First-principles data

Q: What does harmonic transition-state theory on RPBE//rev-vdW-DF2 give for the reaction MoO2(acac)2* → MoO2(CH3C(O)CC(CH3)O)(acac)* + H* on Mo(110) precovered with 9.1 H per nm² (1.75 nm² cell, acac: acetylacetonate) (remark: may be too fast, as any rise to the separated fragments isn't counted)?
A: The log10(k_1/s⁻¹), forward step, T = 200 °C is 7.4, the log10(k_1/s⁻¹), forward step, T = 300 °C is 8.3, the log10(k_1/s⁻¹), forward step, T = 400 °C is 9.0 and the log₁₀ of the reaction probability per gas-surface collision at 300 °C, without blocking by the layer is 0.0.

Task: estimate the LDA result for 6.25 cat.% Gd + 6.25 cat.% Sc co-doped tetragonal Hf0.5Zr0.5O2 (P42/nmc) with compensating O vacancies on 3.12% of O sites (zero pressure, one Hf14Zr14Gd2Sc2O62 SQS) (remark: the same calculation in r2SCAN+rVV10 missed its lab check).
Answer: orientationally averaged static dielectric constant, clamped cell 32.9, minimum principal value of the static relative permittivity tensor at fixed strain 22.7, intermediate principal static dielectric constant at constant strain 36.7 and highest principal static k value at fixed strain 39.3

Q: What does r2SCAN+rVV10 give for an inhibitor layer of (3-aminopropyl)triethoxysilane (bound by APTES → SiC9H22NO3* + H*, opening a bond of the surface) on amorphous Si3N4 with surface densities of 4.3 NH2 and 4.3 NH per nm² (surface cell area 1.16 nm², 0.9 molecules nm⁻²) (remark: one patch of a glass that a learned potential made; sensitive to the site; the slab has a lower form; this layer may not form)?
A: The van der Waals surface coverage is 0.55, the diameter of the widest gap between adsorbed molecules is 5.6 angstrom and the average adsorbate height above the surface (to the top atom of each molecule) is 7.1 angstrom.

Task: estimate the RPBE + dilute-defect thermodynamics result for Pd on Si's site in PdSi (Pnma) (remark: not checked against measurements).
Answer: effective formation energy at 300 °C in the stoichiometric crystal 1.60 eV, Arrhenius formation energy at 300 °C in Pd-rich material (0.2 at.% excess Pd) 0.11 eV and Arrhenius formation energy at 300 °C in Si-rich material (0.2 at.% excess Si) 2.86 eV

Task: estimate the ωB97M-V//r2SCAN+rVV10 result for Ru(EtCp)2 adsorbed on amorphous SiO2 with 2.1 OSiMe3 and 2.1 OH per nm² (intact molecule, surface coverage 0.69 nm^-2) (remark: not checked against measurements; one small patch, and a learned potential made the glass).
Answer: E_ads (negative for stable adsorption) -0.94 eV

Task: estimate the RPBE//rev-vdW-DF2 result for the reaction AlH2(CH3)* → AlH(CH3)* + H* on Al-terminated Al3Ti(110).
Answer: energy barrier for the surface reaction from the adsorbed initial state 0.40 eV and E_TS relative to the gas-phase reactant -1.09 eV

Task: estimate the optB88-vdW//r2SCAN+rVV10 result for the reaction RuCp2 → Ru(C5H5)* + C5H5* (RuCp2 = bis(cyclopentadienyl)ruthenium) on OH-covered Cu2O(100) (5.6 bridging OH per nm²), a model for native Cu oxide (1.43 nm² surface unit cell) (remark: not checked against measurements).
Answer: reaction energy before product desorption, relative to the separated reactants, with the surface annealed 1.57 eV

Q: What does r2SCAN+rVV10 give for the reaction N-AlMe(OiPr)* + NH2 → N-Al(OiPr)(CH2)* + NH3 (hydrogen abstraction by a radical; following N-H* + AlMe2(OiPr) → N-AlMe(OiPr)* + CH4; the grafted Al is bonded to one N and one NH2 of the surface) on AlN(10-10), with one NH2 on each top Al and one H on each top N (0.93 nm² cell) (remark: charges from the smooth valence density)?
A: The Bader charge on the reacting C atom in the transition state is -0.74 e, the Bader charge on the reacting H atom in the transition state is 0.21 e and the Bader charge on the reacting N atom in the transition state is -1.00 e.

Task: estimate the harmonic transition-state theory on optB88-vdW//rev-vdW-DF2 result for the reaction TaNI* → TaN* + I* on N-terminated ε-TaN(10-11) (remark: the same calculation in rev-vdW-DF2 missed its lab check on barriers).
Answer: log10(k_1/s⁻¹), forward step, T = 200 °C 10.8, log10(k_1/s⁻¹), forward step, T = 300 °C 11.1, log10(k_1/s⁻¹), forward step, T = 400 °C 11.3 and log10 of the reverse rate constant in s⁻¹ at 300 °C, per site at unit coverages 9.8

Q: What does PBEsol give for Al substituting for Si at the (103)[010] symmetric tilt grain boundary in C11b WSi2 (one solute atom per 1.00 nm²) (remark: not checked against measurements)?
A: The Rice-Wang strengthening energy per solute atom (positive = strengthening, negative = embrittling), solute in its most stable site on either fracture surface is 0.35 eV.

Q: What does r2SCAN-D4//ωB97X-D3(BJ) give for the unimolecular decomposition of ZrOF(g) to ZrF(g) and O(g) (remark: not checked against measurements; a ground state's spin is unsure)?
A: The bond dissociation energy (BDE) at 0 K is 7.87 eV.

Q: What does LC-ωPBE-D3(BJ)/SMD//B3LYP-D4 with no outer waters give for the aqueous conversion of [Ag(NO3)(H2O)3] (distorted tetrahedral, singlet, ligand bound by 1 O) to [Ag(NO3)(H2O)] (linear, singlet, ligand bound by 1 O) (balanced by liquid water; ligand, in any protonation state: nitrate) (remark: not checked against measurements)?
A: The standard free energy change ΔG° at 25 °C is -12.3 kJ mol⁻¹.

Task: estimate the r2SCAN result for N on O's site next to N on O's site in wurtzite ZnO (P63mc) (charge +2, C1 symmetry, local vibrational mode: the only one, mainly a stretch of N-N) (remark: its lab check passed, but had no case like this; the structure may be metastable in r2SCAN; the structure changed as it relaxed).
Answer: harmonic wavenumber shift Δν for double ¹⁵N-for-¹⁴N substitution of the defect's two nitrogen atoms -75.9 1/cm

Q: What does r2SCAN + a Boltzmann-Landauer line model give for a polycrystalline L12 Al3Sc interconnect line with no liner (trench twice as deep as wide, 295 K, diffuse walls, grains as long as the conductor is wide) (remark: not checked against measurements; some of the line model's inputs missed their lab checks)?
A: The resistivity from phonon scattering is 6.12 μΩ cm, the resistivity added by wall scattering (10 nm wide trench) is 9.47 μΩ cm and the resistivity added by wall scattering (20 nm wide trench) is 4.67 μΩ cm.

Task: estimate the r2SCAN result for wurtzite AlN with La on 8.33% of the cation sites ((0001) film at -1% biaxial strain, one quasi-random Al44La4N48 cell) (remark: not checked against measurements).
Answer: cell length a 3.152 angstrom and cell parameter c 5.114 angstrom

Task: estimate the RPBE//rev-vdW-DF2 result for Al(CH3) adsorbed on Co(0001) (remark: the same calculation in rev-vdW-DF2 missed its lab check).
Answer: formation energy relative to Al(s), CH4(g) and H2(g) -0.26 eV

Task: estimate the r2SCAN-D4//PBE0-D3(BJ) result for the gas-phase reaction ZrHCl3 → ZrHCl2 + Cl (remark: not checked against measurements).
Answer: bond dissociation enthalpy at 298 K 501.0 kJ mol⁻¹

Task: estimate the ωB97M-V/SMD//B3LYP-D4 result for the aqueous cleavage of the Si-O bond of SiF2-O in the ring SiF2O(SiH2O)4 (a cluster model of SiO2) by water (helped by H3PO4) (plus 3 explicit H2O, etchant conc. 1 M, proceeding associatively) (remark: this method missed its lab check).
Answer: gas-phase electronic contribution to ΔG‡ at 25 °C -44.9 kJ mol⁻¹, contribution of implicit solvation to the free energy of activation at 25 °C 30.0 kJ mol⁻¹, zero-point component ΔE_ZPE of the Gibbs activation energy at 25 °C 7.7 kJ mol⁻¹, thermal enthalpy term in the activation free energy at 25 °C -5.8 kJ mol⁻¹ and ΔG‡ − ΔH‡ at 25 °C (entropic term, −TΔS‡) 73.3 kJ mol⁻¹

Task: estimate the dielectric-dependent range-separated hybrid r2SCAN result for W adsorbed on free-standing single-layer 2H-WSe2 (remark: the same atoms are lower as another defect; a charge is only barely stable; such values missed their lab check).
Answer: (-1/-2) charge transition level above the VBM 2.56 eV, (-1/-2) charge transition level below the CBM 0.02 eV and absolute (-1/-2) transition level (vacuum level = 0) -3.21 eV

Task: estimate the HSE06 on r2SCAN geometries result for an In atom (bonded to 5 O at 2.02 to 2.24 Å) in low-density amorphous InGaZnO4 (5.24 g/cm³) (pristine, quenched model 3) (remark: such values missed their lab check, which had only other elements; a learned potential made the glass).
Answer: indium-115 quadrupolar coupling C_Q -208 MHz

Task: estimate the PBEsol result for polar orthorhombic ZrO2 (space group Pca2₁) ((001) orientation, 0% biaxial strain, uniform P reversal, polar ↔ spacer layer exchange) (remark: the same calculation in r2SCAN+rVV10 missed its lab check; real films switch at far lower fields).
Answer: homogeneous-switching coercive field from the path's steepest slope, forward 10.8 MV/cm and backward intrinsic coercive field (maximum-slope estimate from the switching path) 11.0 MV/cm

Q: What does ωB97M-V/SMD//B3LYP-D4 give for the first saddle point on the reaction path for Zr–O bond rupture by HCl in water-solvated Zr(OH)2F-OZr(OH)3 (cluster model for ZrO2) (3 further explicit waters, etchant at 1 mol/L, its parts already together, a path on which the metal first binds the new group; at this point: Zr-Cl forms)?
A: The Wiberg bond order between the central Zr and the leaving O is 0.51, the IAO-derived charge of the zirconium center is 1.85 e, the IAO charge on the leaving O is -0.82 e and the Wiberg bond order of the Zr–Cl bond being formed is 0.14.

Task: estimate the RPBE//rev-vdW-DF2 result for the reaction Ti(N(CH3)2)2N* → Ti(N(CH3)2)2* + N* on N/Ti-terminated TiN(100) (remark: this method puts whole depositions too far uphill).
Answer: reaction energy with each species adsorbed separately 2.96 eV

Q: What does r2SCAN+rVV10 give for trichloro(cyclopentadienyl)hafnium adsorbed on clean (001) surface of C54-TiSi2 (1.57 nm² surface unit cell) (remark: includes a rearrangement of the surface; the slab has a lower form)?
A: The dipole moment change per cell upon adsorption (positive end outward = positive) is -0.02 e Å, the work function change upon adsorption is -0.01 eV, the adsorption-energy ZPE correction is 0.05 eV and the harmonic ΔS of adsorption at 250 °C and 1 bar is -220 J/(mol K).